First-principles data

Al$_{2}$Cu [I4/mcm], oxygen interstitial defect (O$_{i}$), θ phase, 96-atom host supercell by r²SCAN => minimum O-Al distance 1.92 Å, coordination number of O 4, relaxation volume 5.4 Å³, minimum principal value of the elastic dipole tensor P$_{ij}$ 0.9 eV, intermediate principal value of the double-force tensor 5.5 eV, largest principal component of the elastic dipole tensor P 5.5 eV
O occupying an interstitial site at an asymmetric Σ = 75 grain boundary (52.2°, boundary planes (3 $\bar{4}$ 0) and (2 $\bar{1}$1 10)) in CsCl-type RuAl, MLIP stability rank 115/127 (rank 1 most stable), solute coverage 0.75 atoms/nm² by r²SCAN => minimum O-Al distance 1.81 Å, V$_{Vor}$ of solute O 8.6 Å³